Within HSE, orthorhombic CrHf2MoN2 in Amm2 is found to have a density of electronic states g(E) within roughly 0.2 eV on either side of the Fermi level of 0.288 states/eV per atom and a maximum spin magnetic moment on a single atom of 2.836 μ_B.
tetragonal Ag4AlCu3 in I4/mmm was studied in vdW-DF3-opt2, where its density of electronic states g(E) within roughly 0.2 eV on either side of the Fermi level equals 0.298 states/eV per atom.